{"compound": "W2CTa", "space_group": "R-3m", "method": "SCAN", "remark": "doubtful: it includes the strain energy of another functional's geometry", "ΔEf [eV per atom]": 0.10}
{"compound": "intermetallic AlCu", "space_group": "P6_3/mmc", "expt.": "AlCu (C2/m): formation enthalpy = -9.8 kcal/mol (298 K)", "method": "PET-OMat-S (machine-learned potential)", "ΔEf [eV per atom]": -0.15}
{"compound": "tantalum tungsten tin sulfide (TaWSn2S8)", "space_group": "Pmm2", "method": "LDA", "remark": "doubtful: it includes the strain energy of another functional's geometry", "ΔEf [eV per atom]": -0.53}
{"compound": "Ni4Si3Ge", "space_group": "Pm", "method": "PBEsol", "ΔEf [eV per atom]": -0.53}